Y3Bi2P (space group P-3m1) by r2SCAN+rVV10 -> stiffness matrix element C11 118 GPa, stiffness matrix element C12 36.4 GPa, stiffness matrix element C13 51.3 GPa, stiffness matrix element C33 113 GPa, stiffness matrix element C44 59.3 GPa, stiffness matrix element C14 18.3 GPa